Computed values

Nb5 Sb2 Si1 (#140) by r2SCAN+rVV10, with independent particles → extinction coefficient k of the film at 193 nm 2.14, 193 nm refractive index (RI) of the film 2.38, thickness for OD 3 at 193 nm 48 nm
Al1 Co2 Si2 (#164) by r2SCAN, with independent particles → extinction coefficient k of the film at 193 nm 2.69, 193 nm refractive index (RI) of the film 2.62, thickness for OD 3 at 193 nm 38 nm
In8 N14 Sn3 Zn3 (#4) by r2SCAN+rVV10 with the gap of HSE06, with independent particles → extinction coefficient k of the film at 193 nm 1.18, 193 nm refractive index (RI) of the film 2.23
Ba1 O1 Te1 Zn1 (#160) by r2SCAN with the gap of HSE06, with independent particles → extinction coefficient k of the film at 193 nm 1.88, 193 nm refractive index (RI) of the film 2.55
Bi1 Cs4 Dy3 S8 (#166) by r2SCAN with the gap of HSE06, with independent particles → extinction coefficient k of the film at 193 nm 1.09, 193 nm refractive index (RI) of the film 2.09
Ga11Ti2V11O48 (P1) by r2SCAN with the gap of HSE06, with independent particles → extinction coefficient k of the film at 193 nm 1.19
B3 Ru1 (#187) by r2SCAN, with independent particles → extinction coefficient k of the film at 193 nm 1.42, 193 nm refractive index (RI) of the film 1.95, thickness for OD 3 at 193 nm 74 nm
Ba2 La2 Nb2 O12 Ti1 (#148) by r2SCAN with the gap of HSE06, with independent particles → extinction coefficient k of the film at 193 nm 0.88, 193 nm refractive index (RI) of the film 2.76